{"formula": "cubic Cu3Zn", "sg": "#221", "case": "(1 1 1) surface, d_slab = 4.2 Å", "xc": "DFT (r2SCAN)", "remark": "doubtful: the k-mesh, or the interpolation on it, may be too coarse", "N(E) within ~0.2 eV of EF [states/eV per atom]": 0.358}